Simulation summary

Compound  System  Theory  Remark  Energy relative to the wurtzite phase [meV per formula unit]
boron-doped AlN, hexagonal BN-like polymorph with planarity enforced, 8.33% cation-site doping  relaxed lattice parameters and positions (zero stress), one Al$_{44}$B$_{4}$N$_{48}$ SQS, no configurational averaging  LDA  not checked against measurements  246.1
zinc blende Al$_{0.67}$Sc$_{0.33}$N doped with Ti on 6.25% of cation sites, charge-compensated by cation vacancies on 2.08% of cation sites  relaxed lattice parameters and positions (zero stress), one Al$_{28}$Sc$_{16}$Ti$_{3}$N$_{48}$ SQS, no configurational averaging  r2SCAN  not checked against measurements  120.2
rock salt AlN with La on 8.33% of the cation sites  stress-free, one quasi-random Al44La4N48 cell  PBEsol  the same calculation in r2SCAN+rVV10 missed its lab check  380.5
AlN, layered hexagonal, buckling suppressed by constraint, cation-site dopants Ca (8.33%) and Ta (4.17%)  relaxed lattice parameters and positions (zero stress), one Al$_{42}$Ca$_{4}$Ta$_{2}$N$_{48}$ SQS, no configurational averaging  HSE06 on r2SCAN+rVV10 geometries  not checked against measurements  184.8
layered hexagonal (held flat) Al0.75Sc0.25N with P on 8.33% of the anion sites  relaxed lattice parameters and positions (zero stress), one Al$_{36}$Sc$_{12}$P$_{4}$N$_{44}$ SQS, no configurational averaging  HSE06 on r2SCAN+rVV10 geometries  not checked against measurements  215.5
boron-doped GaN, hexagonal BN-like polymorph with planarity enforced, 2.08% cation-site doping  relaxed lattice parameters and positions (zero stress), one Ga$_{47}$BN$_{48}$ SQS, no configurational averaging  HSE06 on r2SCAN+rVV10 geometries  not checked against measurements  479.5
B1-phase AlN with Zn occupying 4.17% and Hf occupying 4.17% of cation sites  relaxed lattice parameters and positions (zero stress), one Al$_{44}$Zn$_{2}$Hf$_{2}$N$_{48}$ SQS, no configurational averaging  r2SCAN+rVV10  this method missed its lab check  308.5
layered hexagonal (held flat) GaN with Ca on 8.33% of the cation sites and Ge on 8.33% of the cation sites  stress-free, one quasi-random Ga40Ca4Ge4N48 cell  r2SCAN  not checked against measurements  430.9